## clean NiO(100) slab, reaction Ni(acac)2* + 2 H* (on O) → Ni vacancy holding 2 H + Ni(acac)2(g) at a top Ni atom (originally bonded to 5 O), lateral cell area of 1.38 nm²
HSE06-D3(BJ)//r²SCAN+rVV10 results
remark: not checked against measurements; another spin state is close in energy; crowded by its periodic images
desorption energy of the etching product: 2.90 eV

## a-TiO2 (4.1 OH/nm²), tetrakis(dimethylamido)hafnium adsorbed on a full inhibitor layer of aniline (bound by aniline + OH* → C6H6N* + H2O; 2.7 per nm²), lateral cell area: 1.46 nm²
transition-state theory on optB88-vdW//r²SCAN+rVV10 results
remark: not checked against measurements; one patch of a glass that a learned potential made; with estimated vibrations
Arrhenius parameter Ea of molecular desorption at 250 °C: 2.40 eV
log10 of the molecular desorption rate constant in s⁻¹ at 150 °C: -5.0
log10 of the molecular desorption rate constant in s⁻¹ at 250 °C: 0.5
log10 of the molecular desorption rate constant in s⁻¹ at 350 °C: 4.2